Calculated properties

DFT (r2SCAN) gives ZrIr$_2$Si in Cmcm (biaxially strained by -1.5% in the (010) plane) a longest distance from Zr to its first shell of neighbours of 3.295 Å and a strain normal to the (010) plane of 1.390 %.
HSE06+D3 predicts that HfZrTiSe$_6$ in Cm (uniaxial strain ε = -1% along [100]) has a longest distance from Zr to its first shell of neighbours of 2.684 Å and a mean transverse strain of 0.189 %.
DFT (r2SCAN) predicts that Zr$_3$Ti$_2$Si$_3$ in Cmcm (biaxially strained by +1% in the (100) plane) has a longest distance from Zr to its first shell of neighbours of 3.101 Å.
r2SCAN+D3(BJ) predicts that ZrSe3 in Cmcm (-3% biaxial strain in the (010) plane) has a longest distance from Zr to its first shell of neighbours of 2.816 Å and a strain normal to the (010) plane of 1.320 %.
DFT (r2SCAN) predicts that Zr$_4$Ti$_2$BSb$_2$ in Amm2 (biaxially strained by -1% in the (100) plane) has a longest distance from Zr to its first shell of neighbours of 3.093 Å and a strain normal to the (100) plane of 0.861 %.
DFT (r2SCAN) gives Zr$_2$S$_3$ in C2/m (uniaxial strain ε = -0.75% along [100]) a longest distance from Zr to its first shell of neighbours of 2.634 Å and a mean transverse strain of 0.203 %.
DFT (r2SCAN) predicts that HfZrTi$_2$O$_8$ in Cm (biaxially strained by -2.4% in the (001) plane) has a longest distance from Zr to its first shell of neighbours of 2.153 Å and a strain normal to the (001) plane of 2.674 %.
DFT (r2SCAN) gives HfZrTi2Nb4Ge4 in Amm2 (at 8 GPa) a longest distance from Zr to its first shell of neighbours of 2.714 Å and a change in volume of -4.633 %.
r2SCAN+D3(BJ) predicts that ZrTiTe4 in P2/m (-2.4% biaxial strain in the (100) plane) has a longest distance from Zr to its first shell of neighbours of 2.865 Å and a strain normal to the (100) plane of 1.738 %.
DFT (r2SCAN) gives Zr$_4$Ti$_4$CuAg$_3$ in Cm (biaxially strained by +3% in the (010) plane) a longest distance from Zr to its first shell of neighbours of 3.184 Å and a strain normal to the (010) plane of -3.494 %.
DFT (r2SCAN) gives HfZr6In in Amm2 (+0.8% uniaxial strain along [001]) a longest distance from Zr to its first shell of neighbours of 3.346 Å and a mean transverse strain of -0.258 %.
DFT (r2SCAN) gives Zr$_2$Te in Cmcm (biaxially strained by +1.5% in the (010) plane) a longest distance from Zr to its first shell of neighbours of 3.241 Å and a strain normal to the (010) plane of -1.124 %.
DFT (r2SCAN) predicts that Zr$_2$Co$_2$Li in Immm (uniaxial strain ε = -1% along [010]) has a longest distance from Zr to its first shell of neighbours of 3.096 Å and a mean transverse strain of 0.350 %.
DFT (r2SCAN) predicts that zirconium disilicide in Cmcm (15 GPa) has a longest distance from Zr to its first shell of neighbours of 2.874 Å and a change in volume of -9.249 %.
r2SCAN+rVV10 predicts that ZrSnPt$_2$Se$_8$ in P1 (biaxially strained by +2% in the (001) plane) has a longest distance from Zr to its first shell of neighbours of 2.795 Å and a strain normal to the (001) plane of -0.849 %.
DFT (r2SCAN) predicts that Hf$_2$ZrTiN$_4$ in C2/m (uniaxial strain ε = +1% along [100]) has a longest distance from Zr to its first shell of neighbours of 2.282 Å and a mean transverse strain of -0.256 %.
hybrid DFT (HSE06) gives lead zirconate in Amm2 (uniaxial strain ε = -1.5% along [001]) a longest distance from Zr to its first shell of neighbours of 2.194 Å and a mean transverse strain of 0.366 %.
r2SCAN+D3(BJ) gives Hf2Zr2Se7Te in Cm (at 1.5 GPa) a longest distance from Zr to its first shell of neighbours of 2.878 Å and a change in volume of -4.386 %.
DFT (r2SCAN) predicts that LaZrAgN in Cmcm (biaxially strained by +2% in the (100) plane) has a longest distance from Zr to its first shell of neighbours of 2.328 Å and a strain normal to the (100) plane of -1.421 %.
DFT (r2SCAN) predicts that ZrNbCu$_2$Sn$_4$ in Cm (4 GPa) has a longest distance from Zr to its first shell of neighbours of 3.142 Å and a change in volume of -3.322 %.
r2SCAN+rVV10 gives ZrTaMo$_2$S$_8$ in Pmm2 a longest distance from Zr to its first shell of neighbours of 2.595 Å.
r2SCAN+rVV10 gives ZrNbSe$_4$ in P2/m (uniaxial strain ε = +3% along [001]) a longest distance from Zr to its first shell of neighbours of 2.709 Å and a mean transverse strain of -0.568 %.
DFT (r2SCAN) predicts that HfZr$_2$PtAu$_2$Al$_3$ in Amm2 (biaxially strained by -1.5% in the (001) plane) has a longest distance from Zr to its first shell of neighbours of 3.590 Å and a strain normal to the (001) plane of 1.406 %.
DFT (r2SCAN) predicts that Zr$_4$In$_2$AlGa in Cmmm (biaxially strained by -1% in the (001) plane) has a longest distance from Zr to its first shell of neighbours of 3.124 Å and a strain normal to the (001) plane of 0.670 %.